Calculated properties

Q: What does DFT (PBE) give for LiSiNO (Pca2₁, orthorhombic)?
A: The computed widest gap in the density of states around EF is 5.296 eV and the computed occupied-unoccupied gap is 5.296 eV.

Q: What does SevenNet-0 (machine-learned potential) give for an indium-for-tin substitution (In_{Sn}) in ordered Sn₀.₅Ge₀.₅ (F4̄3m, cubic) (sublattice concentration 1/16)?
A: The energy of substitution is 0.02 eV.

Q: What does DFT (PBEsol) give for Sn₂Si₄C₃Ge₃ (Cm, monoclinic)?
A: The electronic DOS in a window of about ±0.4 eV centered on the Fermi energy is 0.224 states/eV per atom.

Q: What does WC give for substitutional hafnium (Hf_{Ta}) in α-Ta (6.25% Hf doping)?
A: The electronic DOS in a window of about ±0.4 eV centered on the Fermi energy is 1.310 states/eV per atom.

Q: What does PET-MAD-S 1.6 (machine-learned potential) give for neutral molybdenum on the rhenium site (Mo_{Re}) in molybdenum rhenium sulfide (MoReS₄) (Pmma, orthorhombic) (relative to the pure elements, supercell of 24 atoms) (remark: doubtful: it includes the strain energy of another functional's geometry)?
A: The defect formation enthalpy ΔHf is -2.01 eV.

Task: estimate the AM05 result for Ru9Hg3B2C (P-3m1).
Answer: electronic DOS in a window of about ±0.4 eV centered on the Fermi energy 1.258 states/eV per atom, DOS spin polarization near EF -2.44 % and highest spin moment of any atom 0.095 Bohr magnetons

Q: What does r2SCAN+rVV10 give for ordered ZnS₀.₇₅Se₀.₂₅(010) surface (Cm, monoclinic) (3.9 Å thin film) (remark: doubtful: it includes the strain energy of another functional's geometry)?
A: The specific surface energy is 0.51 J m⁻².

Q: What does HSE06@PBE give for scheelite-type ZrGeO₄(001) surface (10.5 Å thin film)?
A: The computed direct band gap is 5.944 eV.